crystal & case & method & remark & initial-state Ga 1s binding-energy shift (relative to its element's mean in the defect-free film) [eV] & initial-state Ga 1s binding-energy shift (relative to the same atom without the defect) [eV] \\
\hline
amorphous In-Ga oxide (In:Ga = 1:5) & Ga atom (bonded to 5 O; 3.78 Å from the defect) at an O vacancy holding one H (charge -1; as H on metal; the missing O was bonded to 3 Ga; nearest metals Ga at 1.8 Å, Ga at 1.8 Å, Ga at 2.6 Å, Ga at 3.4 Å and Ga at 3.5 Å) & DFT (r2SCAN) & not checked against measurements; a learned potential made the glass; metals trap two of the electrons, and in HSE06 such forms are almost never as stable as charge +1; includes a lasting rearrangement of the glass; without the cell's charged background, about 0.2 eV higher per unit of positive charge; with the core hole its sign may differ & 0.09 & 0.05 \\
amorphous In-Ga-Zn-O (In:Ga:Zn = 2:3:1) & Ga atom (bonded to 4 O; 3.38 Å from the defect) at an O vacancy holding two H (charge +2; as one H on metal and a hydroxyl; the missing O was bonded to 2 In and 2 Ga; nearest metals Ga at 1.9 Å, Ga at 2.4 Å, In at 2.5 Å, In at 3.0 Å and In at 3.4 Å) & DFT (r2SCAN) & not checked against measurements; a learned potential made the glass; without the cell's charged background, about 0.2 eV higher per unit of positive charge; with the core hole its sign may differ & 0.35 & 0.26 \\